crystal & space group & method & VRH shear modulus G [GPa] & VRH Young's modulus [GPa] & polycrystalline Poisson's ratio ν (Hill average) & longitudinal sound velocity vl (polycrystalline) [km/s] & shear sound speed (polycrystalline) [km/s] & θD from the mean sound velocity [K] \\
\hline
RbNa5As2 & Immm & MACE-MPA-0 (machine-learned potential) & 7.79 & 20.23 & 0.299 & 3.478 & 1.863 & 194.3 \\